Calculated properties

Ni2PtRuSi4 (Pm, No. 6), +3% uniaxial strain along [100]
functional: DFT (PBE)
longest distance from Pt to its first shell of neighbours: 2.942 Å
mean transverse strain: -1.153 %